Compound & Symmetry & Case & Method & Theoretical HOMO-LUMO energy gap ΔE_HL [eV] \\
\hline
Ga2S2Te & #109 & Sb-for-S substitution, substitution level 1/12 & r2SCANh & 0.000 \\